Computed values

tetragonal Ti4C5 in No. 87 (same cell size and shape as Ti4N5) was studied in r²SCAN, where its DOS within ~0.2 eV of E_F equals 0.344 states/eV per atom.